DFT results

At the GW (G₀W₀@PBE) level, monoclinic HfSnO4 in Pm, monoclinic (remark: doubtful: the cells may differ in a second way, such as a distortion that only some of them made, so their differences needn't come from the stated change) shows a calculated lowest direct band-gap energy E_dir of 3.575 eV. According to HSE06 hybrid DFT, Ba3TiO5 in P-43m has a calculated lowest direct band-gap energy E_dir of 3.645 eV, a shear modulus (VRH average) of 21.34 GPa, a Young's modulus (Voigt–Reuss–Hill average) of 58.41 GPa, a single-crystal elastic constant C11 of 96.31 GPa, a single-crystal elastic constant C12 of 63.19 GPa and a single-crystal elastic constant C44 of 25.28 GPa.